Simulation summary

[HSE] Si (silicon), Mg interstitial defect (Mg_i), most favourable atomic arrangement for each defect charge: diagonal component of the isotropic elastic dipole tensor, P11 = P22 = P33 (charge state +1, EF at VBM, positive for lattice expansion) = 7.5 eV